Calculated properties

At the r2SCAN+rVV10//rev-vdW-DF2 level, the decomposition of adsorbed Al(CH<sub>3</sub>CH(CH<sub>2</sub>)CH<sub>3</sub>)F<sub>2</sub> to surface-bound Al(CH<sub>3</sub>CH(CH<sub>2</sub>)CH<sub>3</sub>)F and one F adatom on the Al-terminated (100) surface of NiAl (remark: this method puts whole depositions too far uphill) shows an energy of reaction with all species adsorbed separately of 0.18 eV.
At the r2SCAN level, a Ga atom (neighbours O at 1.86, 1.89, 1.92 and 2.04 Å; H at 1.82 Å; nearest metal Ga at 3.05 Å; 1.82 Å from the defect) at an O vacancy holding one H (charge -1; as H on metal; the missing O was bonded to 3 Ga; nearest metals Ga at 1.9 Å, Ga at 2.1 Å, Ga at 2.2 Å, Ga at 3.2 Å and Ga at 3.3 Å) in amorphous ternary oxide containing indium and gallium in a mole ratio of 1 to 5 (remark: not checked against measurements; a learned potential made the glass; metals trap two of the electrons, and in HSE06 such forms are almost never as stable as charge +1; without the cell's charged background, about 0.2 eV higher per unit of positive charge; with the core hole its sign may differ) shows an initial-state Ga 1s core-level shift (CLS) from the mean Ga binding energy in the defect-free film of -0.10 eV and an initial-state chemical shift of the Ga 1s XPS binding energy from the same atom's defect-free value of 0.28 eV.
According to a mean-field microkinetic model on RPBE//rev-vdW-DF2 (worse than guessing on published processes), the RuOF<sub>4</sub>/N<sub>2</sub>H<sub>4</sub> thermal ALD process for Ru on Ru(0001) (doses: 10 Pa for 2 s then 100 Pa for 10 s, with 5 s purges) (remark: this model missed its lab check; no growth of Ru, with solid RuO2 favoured; that may be false, as this functional puts deposition too far uphill) has a net Ru gain per ALD cycle at a substrate temperature of 200 °C of 0.00 atoms/nm².
According to LAK with a full core hole on r2SCAN geometries, an O atom (of a hydroxyl; neighbours In at 2.12 Å (which has 4 O), In at 2.32 Å (5 O), In at 2.60 Å (6 O); H at 0.973 Å; 0.97 Å from the defect) at interstitial H (charge +1; as a hydroxyl; nearest metals In at 2.5 Å, In at 2.7 Å, In at 2.8 Å, Zn at 2.9 Å and Zn at 3.1 Å) in amorphous In-Ga-Zn oxide (In:Ga:Zn = 2:1:3) (1 eV broadening, energy scale calibrated to ZnO's measured peak) (remark: not checked against measurements; a learned potential made the glass) has a X-ray absorption cross-section σ at O K-edge peak 1 of 2 of 1.18 Mb and an O K-edge XAS peak cross-section (peak 2 of 2) of 1.00 Mb.
At the LAK on r2SCAN geometries level, heavily doped InGaZnO<sub>4</sub> (R3m) in which 1.4×10²¹ tantalum atoms per cm³ replace 11.1% of the zinc atoms (crystal with Ga and Zn in separate layers, periodic array of neutral dopants, at the undoped r2SCAN lattice, site symmetry m, no spin-orbit coupling) (remark: the same calculation in HSE06 missed its lab check; another form is close in energy, and other methods may prefer it) shows a calculated shift in band-gap energy when the undoped host is given as many electrons, balanced by a uniform positive background charge of 0.043 eV, an absorption-edge upshift ΔE (undoped host + jellium, same electron concentration n) of 1.903 eV, a conductivity effective mass of the undoped host with an equal electron concentration in jellium of 0.622 m_e and an unscreened plasma energy ħω_p of the undoped host at the same electron density in jellium of 2.46 eV.
At the HSE06 (relaxed in HSE06) level, interstitial O in amorphous InGaZnO4 of low density (4.75 g/cm³) (mean over sites) (remark: a learned potential made the glass; not checked against measurements; it may sooner change its charge at most sites; a lower hop is often missed) shows a lowest single-hop barrier (charge 0, the O-O bond passes to another pair of O) of 1.56 eV.
At the RPBE + defect scattering theory level, P on Al's site near Al on Ru's site in cubic ruthenium monoaluminide (space group Pm-3m) (remark: not checked against measurements) shows a Δρ<sub>0</sub>/c in the dilute limit of 9.54 μΩ cm per at.%.
At the r2SCAN+rVV10 level, a Si dangling bond backed by two O and one Si near the SiO<sub>2</sub>/Si(111) interface (1.4 Å into the amorphous SiO2 from interface 1, total charge 0, reaction: Si• + HF → Si-F + H) (remark: one path at one site in one model; not checked against measurements) shows an energy of the separated products relative to the separated reactants of -0.75 eV.
According to RPBE-D3//r2SCAN+rVV10, HBr adsorbed on Ge(111), with one Cl on each top Ge atom (coverage 0.80 per nm², intact) (remark: not checked against measurements) has an adsorption energy E<sub>ads</sub> (negative = exothermic) of -0.16 eV.
According to DD-r2SCAN, Rh replacing Mg in cubic magnesium monoxide (space group Fm-3m) (net spin 0 μB at charge +1 and 1 μB at charge 0) (remark: such barriers missed their lab check, and real ones can be far lower) has a ΔE<sub>b</sub> for e⁻ capture (Marcus), initial charge state +1 of 0.77 eV, a height of the crossing point above the initial-state minimum in the configuration coordinate diagram, hole capture at q = 0 of 1.65 eV and a nonradiative hole capture barrier in the Marcus approximation, charge state 0 before capture of 1.16 eV.
At the r2SCAN level, an O atom (bonded to 3 Ga; 3.68 Å from the defect) at an O vacancy holding one H (charge -1; as H on metal; the missing O was bonded to 3 Ga; nearest metals Ga at 1.4 Å, Ga at 1.5 Å, Ga at 2.6 Å, Ga at 2.8 Å and Ga at 3.4 Å) in amorphous-phase Ga<sub>2</sub>O<sub>3</sub> (remark: not checked against measurements; a learned potential made the glass; the structure isn't a minimum in HSE06; metals trap two of the electrons; without the cell's charged background, about 0.2 eV higher per unit of positive charge; with the core hole its sign may differ) shows an initial-state O 1s core-level shift (CLS) from the mean O binding energy in the defect-free film of -0.67 eV and an initial-state chemical shift of the O 1s XPS binding energy from the same atom's defect-free value of -0.02 eV.
At the r2SCAN with a full core hole level, an O atom (neighbours Zn at 1.98 Å (which has 4 O), Zn at 2.02 Å (4 O), Zn at 2.10 Å (3 O), Zn at 2.16 Å (4 O), Zn at 2.30 Å (4 O); 2.86 Å from the defect) at an O vacancy (charge 0; the missing O was bonded to 4 Zn; nearest metals Zn at 1.5 Å, Zn at 1.5 Å, Zn at 1.9 Å, Zn at 2.4 Å and Zn at 3.4 Å) in amorphous ternary oxide containing gallium and zinc in a mole ratio of 1 to 5 (remark: such values missed their lab check; a learned potential made the glass) shows an O K-edge absorption onset shift relative to the same atom without the defect of -0.59 eV and a centre-of-gravity shift of the O K-edge absorption spectrum with respect to the same atom in the defect-free cell of -0.04 eV.
According to r2SCAN, an O atom (bonded to 2 Ga and 1 Zn; 2.66 Å from the defect) at interstitial H (charge +1; as a hydroxyl; nearest metals Zn at 2.4 Å, Ga at 2.5 Å, Ga at 2.8 Å, Ga at 2.8 Å and Ga at 2.9 Å) in amorphous Ga-Zn oxide (Ga:Zn = 2:1) (remark: such values missed their lab check; a learned potential made the glass; includes a lasting rearrangement of the glass; the sign means little, as η is near 1) has a C_Q(¹⁷O) of 4.87 MHz and an EFG tensor asymmetry of 0.94.
At the RPA@PBEsol//r2SCAN+rVV10 level, the reaction O(surface) + 2 HF(g) → 2 F(surface) + H2O(g) on initially bare anatase TiO2(001), after replacing 10.9 O per nm² by 2 F each (1.28 nm² cell) (remark: not checked against measurements; a rebuilt layer, which a real surface needn't reach; the starting surface has a lower form) shows a ΔE<sub>r</sub> averaged over coverage from 0 to this value of -1.15 eV.
At the PBEsol ΔSCF on r2SCAN+rVV10 geometries level, a C atom (bonded to 3 H and C; one of 4 alike) of intact adsorbed Hf(NEtMe)4 on bare Ir(111) (coverage 0.63 per nm²) (remark: its lab check passed, but had no case like this; the hole is probably overscreened in this small cell; a charge-transfer final state, so the main line may lie higher) shows a C 1s BE (vs. E<sub>F</sub>, one-point calibration to experiment) of 285.06 eV.
At the HSE06 ΔSCF on r2SCAN+rVV10 geometries level, a C atom (in C4H10O2Sb; bonded to 3 H and C; one of 2 alike) of the adsorbed product of the step N-H* + Sb(OEt)3 → N-Sb(OEt)2* + EtOH on β-Si<sub>3</sub>N<sub>4</sub>(0001) slab terminated by 6.0 NH<sub>2</sub> and 6.0 NH per square nanometer of surface (coverage 0.67 per nm²) (remark: its lab check passed, but had no case like this; the product may have lower forms; less sure, as electrons probably drifted into a level that the hole pulls down) shows a binding energy E<sub>b</sub> of the carbon 1s level with respect to the vacuum level of the surface without adsorbates (calibrated to one measured line) of 289.13 eV.
At the r2SCAN level, the 13 O atoms (those within 4 Å of the defect) at an O vacancy (charge 0; the missing O was bonded to 4 Zn; nearest metals Zn at 1.5 Å, Zn at 1.6 Å, Zn at 1.9 Å, Zn at 2.2 Å and Zn at 3.1 Å) in amorphous ternary oxide containing gallium and zinc in a mole ratio of 1 to 2 (remark: not checked against measurements; a learned potential made the glass) shows a mean O 1s ΔBE (initial state, same atoms, defective minus defect-free) of 0.05 eV.
According to HSE06 ΔSCF on r2SCAN+rVV10 geometries, a Ti atom (in C9H21O3Ti; bonded to 3 O, and to 2 O of the surface) of the adsorbed product of the step Ti(OiPr)4 → Ti(OiPr)3* + OiPr* on bare monoclinic HfO2(-111) (coverage 0.76 per nm²) (remark: its lab check passed, but had no case like this; its calibration, in a metal, may not carry over; the product may have lower forms; less sure, as electrons probably drifted into a level that the hole pulls down; less sure for a transition metal in a compound) has a binding energy E<sub>b</sub> of the titanium 2p3/2 level with respect to the vacuum level of the surface without adsorbates (calibrated to one measured line) of 463.08 eV.
At the CCSD(T) with measured sublimation enthalpies and rev-vdW-DF2's formation energy of the solid level, the reaction WBr5(g) + 2 SiH3N(CH3)2(g) → WSi2(s) + 2 HN(CH3)2(g) + 5/2 Br2(g) + 2 H2(g) shows a Δ<sub>r</sub>H(298 K) of 2.23 eV.
According to HSE06, a Si dangling bond with three N back-bonds where Sb replaces the Si, near the Si<sub>3</sub>N<sub>4</sub>/GaN interface on the polar faces (5.1 Å into the amorphous Si3N4 from interface 2, the N face, (000-1), of GaN against Si3N4) (remark: one site in one model) has a spin-only total magnetic moment of the supercell, charge state +1 of 1 μB, a minimum bond length at the Sb atom (Sb–N bond), charge state +1 of 1.987 Å, an IAO partial charge on Sb (charge state +1) of 1.25 e and a largest Hirshfeld atomic magnetic moment, on N, in charge state +1 of 0.59 μB.
According to PBE0-D3(BJ)/SMD//B3LYP-D4 with 12 explicit outer waters, the aqueous reduction [WOCl(OH)<sub>2</sub>(H<sub>2</sub>O)<sub>2</sub>] + H⁺ + e⁻ → [WCl(OH)<sub>3</sub>(H<sub>2</sub>O)<sub>2</sub>] (remark: the method's mean absolute error on like measurements is 0.19 V) has a standard redox potential (vs. SHE) of -0.60 V.
At the transition-state theory on rev-vdW-DF2//r2SCAN+rVV10 level, the reaction O-H* + CrCp2 → O-Cr(C5H5)* + CpH (first ligand exchange) on SiO<sub>2</sub>(101) surface (α-cristobalite) bearing 4.9 OH/nm² as single silanols (1.63 nm² cell) (remark: r2SCAN+rVV10 missed its lab check on barriers; a spin crossing wasn't calculated; the products lie above the transition state) shows a log10 of the rate constant in s⁻¹ from the adsorbed state at 100 °C of 0.6, a log10 of the rate constant in s⁻¹ from the adsorbed state at 200 °C of 3.1, a log10 of the rate constant in s⁻¹ from the adsorbed state at 300 °C of 4.7 and a log10 of the rate constant in s⁻¹ from the adsorbed state at 400 °C of 5.9.
At the HSE06 on r2SCAN geometries level, the F-43m InSb host with beryllium incorporated at 6.25% of the indium lattice positions (9.0×10²⁰ cm⁻³) (periodic array of neutral dopants, at the undoped r2SCAN+rVV10 lattice, no spin-orbit coupling) (remark: this method missed its lab check) shows a BM shift (undoped host, RBA, same hole density p) of 0.608 eV, an optical effective mass m*<sub>opt</sub> (undoped host, rigid bands, same hole concentration) of 0.393 m_e and an unscreened ħω_p (undoped host, rigid bands, same hole concentration) of 1.78 eV.
At the HISS level, interstitial H near the interface of amorphous SiO2 on β-Ga2O3(-201) (5.9 Å into the amorphous SiO2 from interface 2, bonded to 1 O at charge +1, bonded to 1 Si at charge -1) (remark: one site in one model; includes a wider rearrangement of the stack; not converged with the cell's size; its depth differs with its charge; the same calculation in HSE06 missed its lab check) shows an effective U for charge state 0 of -3.41 eV.
At the ωB97X-D3(BJ) level, gaseous Mo(CO)4(py)⁺ (doublet, cation of: tetracarbonyl(pyridine)molybdenum) shows a q<sub>Hirshfeld</sub>(Mo) of 0.44 e, a lowest carbonyl ligand Hirshfeld charge q(CO) of 0.03 e, a max. signed Hirshfeld charge on one CO ligand of 0.06 e, a Hirshfeld fragment charge, pyridine of 0.37 e, a Mo Hirshfeld spin population of 0.70 and a minimum stockholder (Hirshfeld) spin population summed over C and O of one carbonyl ligand of 0.01.
At the RPBE//rev-vdW-DF2 level, the reaction CH3* → CH2* + H* on Si-terminated C54-TiSi2(111) precovered with 10.3 CH3 per nm² (1.36 nm² cell) (remark: the surface itself rearranges; the layer rearranges into a lower form than its reference; the layer has a lower arrangement that the search missed; counts from the reactant's rearranged layer; may include a further rebuilding of the surface) shows a transition-state energy relative to the adsorbed reactant of 0.95 eV.
At the rev-vdW-DF2 level, an ordered monolayer of the phosphonic acid C12H24F3O3P (R-PO(OH)2 → RPO3H* + ½ H2, R = 12,12,12-trifluorododecyl) on adsorbate-free Ta(110) surface (3.26 molecules per nm², 1 per cell) (remark: not checked against measurements) shows an energy change per molecule on reaction of the gas with the uncoated surface (negative if energy is released) of -4.31 eV, a monolayer formation energy per unit area from the uncoated surface and the gas (negative if favourable) of -14.0 eV/nm² and a Φ<sub>bare</sub> of 5.00 eV.
According to PBEsol, the band of the antisymmetric deformation of CH3 bonded to two Rh (the lower in wavenumber of 2 such; one mode per cell) at the reacting site after the step AlMe3 → AlMe2* + Me* on bare rhodium (111) substrate (1.0 nm² cell) (remark: not checked against measurements; the product may have lower forms) has a per-cell infrared absorption intensity for light polarized normal to the surface of 0.2 km/mol.
According to r2SCAN, an O atom (bonded to 2 In and 2 Ga; 3.12 Å from the defect) at an O vacancy holding two H (charge +2; as one H on metal and a hydroxyl; the missing O was bonded to 2 In and 1 Ga; nearest metals Ga at 1.9 Å, In at 2.7 Å, Ga at 3.0 Å, Ga at 3.2 Å and In at 3.4 Å) in amorphous ternary oxide containing indium and gallium in a mole ratio of 1 to 2 (remark: not checked against measurements; a learned potential made the glass; without the cell's charged background, about 0.2 eV higher per unit of positive charge; with the core hole its sign may differ) has an initial-state O 1s core-level shift (CLS) from the mean O binding energy in the defect-free film of -0.09 eV and an initial-state chemical shift of the O 1s XPS binding energy from the same atom's defect-free value of -0.06 eV.
At the r2SCAN level, an H atom (neighbours Ga at 1.55 Å (which has 3 O), In at 2.28 Å (5 O); nearest O at 2.30 and 2.33 Å) at interstitial H (charge -1; as H on metal; nearest metals Ga at 1.6 Å, In at 2.3 Å, In at 3.0 Å, Ga at 3.4 Å and In at 3.5 Å) in amorphous ternary oxide containing indium and gallium in a mole ratio of 3 to 1 (remark: such values missed their lab check, which had only other elements; a learned potential made the glass; usually not the lowest form at this charge; includes a lasting rearrangement of the glass) shows a ²H quadrupole coupling C_Q (eQV_zz/h) of 0.070 MHz and an EFG tensor asymmetry of 0.27.
At the r2SCAN on HSE06 geometries level, a Si substitutional next to a S substitutional in diamond (carbon) (charge -1, spin 1/2, about Cs symmetry, nucleus: C with 3 C at 1.45 to 1.53 Å and 1 S at 1.72 Å, 2.98 Å from the atom with the most spin, mean of 2 alike) (remark: in a test radical the isotropic part was over 25% off the all-electron value) shows an isotropic ¹³C hyperfine coupling constant of 5.65 MHz and a ¹³C anisotropic hyperfine parameter b (A∥ = a + 2b) of 2.19 MHz.
At the HSE06 on r2SCAN geometries level, an O atom (bonded to 3 In and 1 Zn; 3.61 Å from the defect) at an O vacancy with one H 2.5 Å away (charge -1; as H on metal; the missing O was bonded to 4 In; the metals nearest to the vacant site are In at 1.6 Å, In at 1.9 Å, In at 2.4 Å, In at 2.6 Å and Zn at 3.6 Å) in amorphous In-Zn oxide (In:Zn = 2:1) (remark: such values missed their lab check; a learned potential made the glass; it may ionize in a larger cell; metals trap two of the electrons, and in HSE06 such forms are almost never as stable as charge +1) shows a C_Q(¹⁷O) of -2.92 MHz.